Calculated properties

Formula	Case	Method	sum of As atomic spin populations [electrons]	sum of Ga atomic spin populations [electrons]	sum of Si atomic spin populations [electrons]
ZB AsGa	vacancy-Si pair (V(Ga)–Si(Ga)), defect charge -1, electron spin 1/2, point symmetry ~C1	r²SCAN on HSE06 geometries	0.86	0.14	0.00